* BaRh2P2 (I4/mmm), (001) face: r2SCAN r2SCAN-calculated adsorption energy E_ads for CO -0.62 eV
* Cu3Au-type MnPt3, (111) face: r2SCAN r2SCAN-calculated adsorption energy E_ads for CO -1.87 eV, ΔE_C* (r2SCAN) 1.77 eV, r2SCAN adsorption energy of C relative to that of CO 3.64 eV